Calculated properties

Calculations on the reaction H2* + Cl* -> HCl* + H* on aluminum/cobalt-terminated CoAl(110) precovered with 7.7 Cl/nm² (supercell area of 0.91 nm²) with rev-vdW-DF2 (remark: this method missed its lab check on clean surfaces' barriers; it may split as it lands; DFT didn't follow the whole path) yield an activation energy E_a (reference: reactants adsorbed separately) of 0.87 eV. With r²SCAN, we obtain for N on Se's site in zinc-blende ZnSe [F-43m] (charge -1, Td symmetry, atom: the defect's N, with 4 Zn as neighbours) a highest local vibrational mode (LVM) frequency with only this atom allowed to move of 523 cm-1, a second-highest vibrational wavenumber from the single-atom partial Hessian (all other atoms frozen) of 523 cm-1 and an Einstein wavenumber along the softest principal axis (all other atoms fixed) of 523 cm-1. Calculations on the gas-phase dissociative electron attachment e⁻ + SnF4(PH3) → SnF3(PH3)⁻ (as loosely held pieces) + F with CCSD(T)//ωB97X-D3(BJ) (remark: not checked against measurements) yield a 0 K thermochemical limit for the reaction of 0.78 eV. With B3LYP-D4/C-PCM, we obtain for transition state 2 of the Si(OH)3-OSiH3 + OH⁻ reaction in aqueous solution (Si–O scission, cluster model of SiO2) (6 further explicit waters, etchant at 1 mol/L, associative path; at this point: Si-O breaks) a length of the Si–O bond to the leaving group of 2.268 angstrom and a modulus of the imaginary frequency ω_i of 198 cm-1. Calculations on the band of the antisymmetric Mo-O stretch of O bonded to Ir and Mo (one mode per cell) at the reacting site after the step MoO2Cl2 → MoO2Cl* + Cl* on clean Ir(111) surface (1.0 nm² surface cell) with rev-vdW-DF2 (remark: the product may have lower forms) yield a mean length of the bonds involved in the stretch of 1.780 angstrom. With harmonic transition-state theory on RPBE//rev-vdW-DF2, we obtain for the conversion of surface-bound H2O to surface-bound OH and one H adatom on Ru(0001) with acac preadsorbed at an areal density of 2.5 nm⁻² (1.59 nm² cell, acac: acetylacetonate) (remark: any barrier to entering the layer is left out) a log10 of the reactive sticking coefficient at 300 °C, neglecting site blocking by the layer of -7.9. Calculations on oxygen vacancy (V_O) close to the interface between amorphous Hf0.5Zr0.5O2 and amorphous SiO2 (1.2 Å into the amorphous Hf0.5Zr0.5O2 from interface 1, total charge 0, reaction: the O vacancy + H2 → 2 H on its cations) with r²SCAN (remark: one path at one site in one model; the H2 is bound to the site; not checked against measurements) yield an energy of the transition state relative to the final state of 1.90 eV. Calculations on a Ga atom (neighbours O at 1.82, 1.87 and 1.88 Å; H at 1.54 Å; nearest metal Ga at 2.72 Å; 1.54 Å from the defect) at an O vacancy with one H 3.5 Å away (charge -1; as H on metal; the missing O was bonded to 2 Ga and 1 Zn; the metals nearest to the vacant site are Ga at 1.3 Å, Ga at 1.8 Å, Zn at 2.1 Å, Ga at 3.2 Å and Ga at 3.5 Å) in amorphous Ga-Zn oxide (Ga:Zn = 2:1) with LAK on r²SCAN geometries (remark: such values missed their lab check; a learned potential made the glass; metals trap two of the electrons) yield a C_Q (e²qQ/h) of ⁷¹Ga of -25.8 MHz and an EFG tensor asymmetry of 0.31.